| compound | case | functional | length of the new Si-Cl bond in the product [Å] |
|---|---|---|---|
| Si(111):H (1 H per top Si) | etch step (*Si)SiH2Cl → *SiCl + SiH2(g) (SiH2 leaving), 1.15 nm² cell | r2SCAN+rVV10 | 2.09 |